First-principles data

Pd2AsTe in P-6m2 was studied in HSEsol (remark: doubtful), where its mean Fermi velocity equals 6.908 10⁵ m/s.